Simulation summary

Compound, Method, Remark, Result, expt.
AlxGa1−xSb (x = 0.375)/GaSb heterojunction on GaSb(001), HSE06 + SOC, -, E_c(GaSb) - E_c(Al0.375Ga0.625Sb) -0.305 eV; E_v(Al0.375Ga0.625Sb) - E_v(GaSb) -0.164 eV; computed energy gap of Al0.375Ga0.625Sb 1.06 eV; computed energy gap of GaSb 0.589 eV, -
Si0.625Ge0.25Sn0.125/Si0.875Ge0.09375Sn0.03125 heterojunction on Si(001), HSE06 + SOC, -, E_c(Si0.875Ge0.09375Sn0.03125) - E_c(Si0.625Ge0.25Sn0.125) -0.0315 eV; E_v(Si0.625Ge0.25Sn0.125) - E_v(Si0.875Ge0.09375Sn0.03125) 0.457 eV; computed energy gap of Si0.625Ge0.25Sn0.125 0.477 eV; computed energy gap of Si0.875Ge0.09375Sn0.03125 0.903 eV, -
CdS1−xTex (x = 0.75)/CdxMg1−xTe (x = 0.875) heterojunction on CdTe(001), HSE06 + SOC, -, E_c(Cd0.875Mg0.125Te) - E_c(CdS0.25Te0.75) 0.368 eV; E_v(CdS0.25Te0.75) - E_v(Cd0.875Mg0.125Te) 0.0227 eV; computed energy gap of CdS0.25Te0.75 1.06 eV; computed energy gap of Cd0.875Mg0.125Te 1.45 eV, -
ZnO/Mg0.1875Cd0.125Zn0.6875O heterojunction on ZnO(0001), HSE06 + SOC, -, E_c(Mg0.1875Cd0.125Zn0.6875O) - E_c(ZnO) -0.101 eV; computed energy gap of ZnO 2.47 eV; computed energy gap of Mg0.1875Cd0.125Zn0.6875O 2.47 eV, -
AlxGa1−xSb (x = 0.375)/AlxGa1−xSb (x = 0.125) heterojunction on InAs(001), HSE06 + SOC, -, E_c(Al0.125Ga0.875Sb) - E_c(Al0.375Ga0.625Sb) -0.224 eV; E_v(Al0.375Ga0.625Sb) - E_v(Al0.125Ga0.875Sb) -0.107 eV; computed energy gap of Al0.375Ga0.625Sb 1.06 eV; computed energy gap of Al0.125Ga0.875Sb 0.733 eV, -
GaAs/Al0.3125Ga0.6875As0.75P0.25 on AlAs(001), HSE06 + SOC, -, E_c(Al0.3125Ga0.6875As0.75P0.25) - E_c(GaAs) 0.332 eV; E_v(GaAs) - E_v(Al0.3125Ga0.6875As0.75P0.25) 0.249 eV; computed energy gap of GaAs 1.27 eV; computed energy gap of Al0.3125Ga0.6875As0.75P0.25 1.85 eV, -
GaAs/GaP heterojunction on Al0.5Ga0.5P(001), HSE06 + SOC, -, E_c(GaP) - E_c(GaAs) -0.00127 eV; E_v(GaAs) - E_v(GaP) 0.705 eV; computed energy gap of GaAs 1.48 eV; computed energy gap of GaP 2.18 eV, -
ZnxCd1−xS (x = 0.5)/ZnSe heterojunction on ZnSe(110), HSE06 + SOC, -, E_c(ZnSe) - E_c(Zn0.5Cd0.5S) 0.377 eV; E_v(Zn0.5Cd0.5S) - E_v(ZnSe) -0.603 eV; computed energy gap of Zn0.5Cd0.5S 2.55 eV; computed energy gap of ZnSe 2.32 eV, -
InAs0.375Sb0.625/In0.625Al0.3125Ga0.0625Sb on InAs0.375Sb0.625(001), HSE06 + SOC, a layer has next to no gap, E_c(In0.625Al0.3125Ga0.0625Sb) - E_c(InAs0.375Sb0.625) 0.705 eV; E_v(InAs0.375Sb0.625) - E_v(In0.625Al0.3125Ga0.0625Sb) -0.0298 eV; computed energy gap of InAs0.375Sb0.625 -0.0267 eV; computed energy gap of In0.625Al0.3125Ga0.0625Sb 0.648 eV, -
β-AlGaO3/β-(AlxGa1−x)2O3 (x = 0.25) heterojunction on β-Ga2O3(001), a dielectric-dependent hybrid + SOC, -, E_c(β-Al0.5Ga1.5O3) - E_c(β-AlGaO3) -0.494 eV; computed energy gap of β-AlGaO3 6.04 eV; computed energy gap of β-Al0.5Ga1.5O3 5.39 eV, -
MgSe/CdSe heterojunction on Cd0.5Mg0.5Se(001), HSE06 + SOC, -, E_c(CdSe) - E_c(MgSe) -1.29 eV; E_v(MgSe) - E_v(CdSe) -0.799 eV; computed energy gap of MgSe 3.45 eV; computed energy gap of CdSe 1.36 eV, -
AlAs1−xPx (x = 0.875)/GaAs heterojunction on GaAs(001), HSE06 + SOC, -, E_c(GaAs) - E_c(AlAs0.125P0.875) 0.293 eV; E_v(AlAs0.125P0.875) - E_v(GaAs) -0.853 eV; computed energy gap of AlAs0.125P0.875 1.86 eV; computed energy gap of GaAs 1.30 eV, -
In0.25Ga0.75As0.125P0.875/In0.0625Al0.3125Ga0.625As heterojunction on Al0.75Ga0.25As(001), HSE06 + SOC, -, E_c(In0.0625Al0.3125Ga0.625As) - E_c(In0.25Ga0.75As0.125P0.875) -0.0492 eV; E_v(In0.25Ga0.75As0.125P0.875) - E_v(In0.0625Al0.3125Ga0.625As) -0.165 eV; computed energy gap of In0.25Ga0.75As0.125P0.875 1.85 eV; computed energy gap of In0.0625Al0.3125Ga0.625As 1.64 eV, -
AlAs1−xPx (x = 0.5625)/GaAs heterojunction on GaAs(110), HSE06 + SOC, -, E_c(GaAs) - E_c(AlAs0.4375P0.5625) 0.0803 eV; E_v(AlAs0.4375P0.5625) - E_v(GaAs) -0.765 eV; computed energy gap of AlAs0.4375P0.5625 1.99 eV; computed energy gap of GaAs 1.30 eV, -
GaAs/InxGa1−xP (x = 0.6875) heterojunction on In0.375Ga0.625P(110), HSE06 + SOC, -, E_c(In0.6875Ga0.3125P) - E_c(GaAs) -0.0245 eV; E_v(GaAs) - E_v(In0.6875Ga0.3125P) 0.348 eV; computed energy gap of GaAs 1.37 eV; computed energy gap of In0.6875Ga0.3125P 1.69 eV, -
GaAs/Al0.5625Ga0.4375As0.625P0.375 on GaAs(001), HSE06 + SOC, -, E_c(Al0.5625Ga0.4375As0.625P0.375) - E_c(GaAs) 0.141 eV; E_v(GaAs) - E_v(Al0.5625Ga0.4375As0.625P0.375) 0.448 eV; computed energy gap of GaAs 1.30 eV; computed energy gap of Al0.5625Ga0.4375As0.625P0.375 1.89 eV, -
LaAlO3/SrGeO3 heterojunction on LSAT(001), a dielectric-dependent hybrid + SOC, this method failed a lab check: barrier for electrons, E_c(SrGeO3) - E_c(LaAlO3) -3.19 eV, -
In0.1875Al0.3125Ga0.5N/AlxGa1−xN (x = 0.0625) heterojunction on GaN(10−10), HSE06 + SOC, -, E_c(Al0.0625Ga0.9375N) - E_c(In0.1875Al0.3125Ga0.5N) 0.218 eV; computed energy gap of In0.1875Al0.3125Ga0.5N 3.18 eV; computed energy gap of Al0.0625Ga0.9375N 3.32 eV, -
InAs/In0.625Al0.1875Ga0.1875As0.5Sb0.5 on InAs(001), HSE06 + SOC, -, E_c(In0.625Al0.1875Ga0.1875As0.5Sb0.5) - E_c(InAs) 0.567 eV; E_v(InAs) - E_v(In0.625Al0.1875Ga0.1875As0.5Sb0.5) -0.315 eV; computed energy gap of InAs 0.300 eV; computed energy gap of In0.625Al0.1875Ga0.1875As0.5Sb0.5 0.552 eV, -
Hg0.0625Mg0.9375S0.375Se0.625/Hg0.125Zn0.25Cd0.625S0.875Te0.125 heterojunction on MgSe0.875Te0.125(001), HSE06 + SOC, -, E_c(Hg0.125Zn0.25Cd0.625S0.875Te0.125) - E_c(Hg0.0625Mg0.9375S0.375Se0.625) -0.852 eV; E_v(Hg0.0625Mg0.9375S0.375Se0.625) - E_v(Hg0.125Zn0.25Cd0.625S0.875Te0.125) -0.721 eV; computed energy gap of Hg0.0625Mg0.9375S0.375Se0.625 3.06 eV; computed energy gap of Hg0.125Zn0.25Cd0.625S0.875Te0.125 1.49 eV, -
Al0.25Ga0.75Sb/Al0.1875Ga0.8125As0.125Sb0.875 on InAs(110), HSE06 + SOC, -, E_c(Al0.1875Ga0.8125As0.125Sb0.875) - E_c(Al0.25Ga0.75Sb) -0.241 eV; E_v(Al0.25Ga0.75Sb) - E_v(Al0.1875Ga0.8125As0.125Sb0.875) 0.0501 eV; computed energy gap of Al0.25Ga0.75Sb 0.908 eV; computed energy gap of Al0.1875Ga0.8125As0.125Sb0.875 0.717 eV, -
In0.1875Al0.4375Ga0.375As/InxGa1−xAs (x = 0.3125) heterojunction on In0.375Al0.625As(001), HSE06 + SOC, -, E_c(In0.3125Ga0.6875As) - E_c(In0.1875Al0.4375Ga0.375As) -0.504 eV; E_v(In0.1875Al0.4375Ga0.375As) - E_v(In0.3125Ga0.6875As) -0.220 eV; computed energy gap of In0.1875Al0.4375Ga0.375As 1.44 eV; computed energy gap of In0.3125Ga0.6875As 0.719 eV, -
LaAl0.25Sc0.75O3/SrHf0.5Ge0.5O3 on SrTiO3(001), a dielectric-dependent hybrid + SOC, this method failed a lab check: barrier for electrons, E_c(SrHf0.5Ge0.5O3) - E_c(LaAl0.25Sc0.75O3) 0.388 eV, -
Ge1−xSnx (x = 0.125)/Si1−xSnx (x = 0.09375) heterojunction on Ge0.98438Sn0.01562(001), HSE06 + SOC, -, E_c(Si0.90625Sn0.09375) - E_c(Ge0.875Sn0.125) -0.505 eV; E_v(Ge0.875Sn0.125) - E_v(Si0.90625Sn0.09375) 0.645 eV; computed energy gap of Ge0.875Sn0.125 0.382 eV; computed energy gap of Si0.90625Sn0.09375 0.522 eV, -
AlxGa1−xSb (x = 0.1875)/InxAl1−xSb (x = 0.4375) heterojunction on GaSb(001), HSE06 + SOC, -, E_c(In0.4375Al0.5625Sb) - E_c(Al0.1875Ga0.8125Sb) 0.296 eV; E_v(Al0.1875Ga0.8125Sb) - E_v(In0.4375Al0.5625Sb) 0.0420 eV; computed energy gap of Al0.1875Ga0.8125Sb 0.800 eV; computed energy gap of In0.4375Al0.5625Sb 1.14 eV, -
Si0.5Ge0.375Sn0.125/Si0.03125Ge0.96875 on Ge(110), HSE06 + SOC, -, E_c(Si0.03125Ge0.96875) - E_c(Si0.5Ge0.375Sn0.125) 0.125 eV; E_v(Si0.5Ge0.375Sn0.125) - E_v(Si0.03125Ge0.96875) -0.232 eV; computed energy gap of Si0.5Ge0.375Sn0.125 0.831 eV; computed energy gap of Si0.03125Ge0.96875 0.724 eV, -
InxGa1−xAs (x = 0.1875)/AlxGa1−xAs (x = 0.375) heterojunction on GaAs(001), HSE06 + SOC, -, E_c(Al0.375Ga0.625As) - E_c(In0.1875Ga0.8125As) 0.488 eV; E_v(In0.1875Ga0.8125As) - E_v(Al0.375Ga0.625As) 0.290 eV; computed energy gap of In0.1875Ga0.8125As 1.03 eV; computed energy gap of Al0.375Ga0.625As 1.81 eV, -
AlN/GaN heterojunction on AlN(0001), HSE06 + SOC, -, E_c(GaN) - E_c(AlN) -1.42 eV; computed energy gap of AlN 5.64 eV; computed energy gap of GaN 3.32 eV, "the interface of GaN with AlN: conduction band offset = 2.05 eV (in size, along [0001])"
GaAs1−xPx (x = 0.0625)/Al0.6875Ga0.3125As0.875P0.125 heterojunction on GaAs(001), HSE06 + SOC, -, E_c(Al0.6875Ga0.3125As0.875P0.125) - E_c(GaAs0.9375P0.0625) 0.168 eV; E_v(GaAs0.9375P0.0625) - E_v(Al0.6875Ga0.3125As0.875P0.125) 0.426 eV; computed energy gap of GaAs0.9375P0.0625 1.35 eV; computed energy gap of Al0.6875Ga0.3125As0.875P0.125 1.95 eV, -
CaHfO3/K0.5Ag0.5TaO3 on KTaO3(001), a dielectric-dependent hybrid + SOC, this method failed a lab check: barrier for electrons, E_c(K0.5Ag0.5TaO3) - E_c(CaHfO3) -2.55 eV, -
β-Ga2O3/β-(AlxGa1−x)2O3 (x = 0.625) heterojunction on β-Al0.5Ga1.5O3(−201), a dielectric-dependent hybrid + SOC, -, E_c(β-Al1.25Ga0.75O3) - E_c(β-Ga2O3) 1.05 eV; computed energy gap of β-Ga2O3 5.16 eV; computed energy gap of β-Al1.25Ga0.75O3 6.51 eV, -
SrxPb1−xSnO3 (x = 0.5)/SrHfxTi1−xO3 (x = 0.75) heterojunction on K0.5Ag0.5Ta0.5Nb0.5O3(001), a dielectric-dependent hybrid + SOC, this method failed a lab check: barrier for electrons, E_c(SrHf0.75Ti0.25O3) - E_c(Sr0.5Pb0.5SnO3) 0.846 eV, -